Simulation summary

Formula & Space group & Method & ΔHf [eV per atom] \\
\hline
CrB-type ScGa & - & r²SCAN & -0.68 \\
Mg-Au-Sn compound Mg₄AuSn₂ & Cmmm & r²SCAN & -0.22 \\